- normal-density amorphous SiO<sub>2</sub> generated by bond switching, one NH3 molecule, at one cell's bottleneck, in a ring of 9 Si and 9 O atoms, centred 2.46 Å from the nearest atom of the undisturbed glass, closest contact H to O 2.33 Å, at the transition state: r2SCAN+rVV10 (remark: the glass is a bond-switching model) 7th highest harmonic frequency of the guest (host atoms fixed) 400 cm^-1, 8th highest harmonic frequency of the guest (host atoms fixed) 270 cm^-1, 9th highest harmonic frequency of the guest (host atoms fixed) 240 cm^-1, 10th highest harmonic frequency of the guest (host atoms fixed) 220 cm^-1, 11th highest harmonic frequency of the guest (host atoms fixed) 190 cm^-1
- bare C54-TiSi2(001), reaction Ru(dmpd)2 → Ru(dmpd)* + dmpd* (with further changes of bonds; Ru(dmpd)2 = bis(2,4-dimethylpentadienyl)ruthenium), 1.57 nm² cell, gas at 10 Pa: transition-state theory on optB88-vdW//r2SCAN+rVV10 (remark: r2SCAN+rVV10 missed its lab check on sticking probabilities; a higher saddle may lie on the way; crowded by its periodic images; includes a rearrangement of the surface; other bonds change too; the adsorbed molecule has a nearly broken bond; the product can fall back, so it assumes a further step that takes 1 s; the saddle may be that of another motion; the slab has a lower form; with estimated vibrations) log10 of the site-normalised net rate (s⁻¹) at 150 °C, parallel reactions not considered -6.7, log10 of the site-normalised net rate (s⁻¹) at 250 °C, parallel reactions not considered -3.2, log10 of the site-normalised net rate (s⁻¹) at 350 °C, parallel reactions not considered -1.1, log10 of the site-normalised net rate (s⁻¹) at 450 °C, parallel reactions not considered -0.9